Simulation summary

We ran r2SCAN meta-GGA on ScVPt<sub>6</sub> intermetallic [Fm-3m, #225] and found that its cell volume per atom is 15.2 Å³ per atom.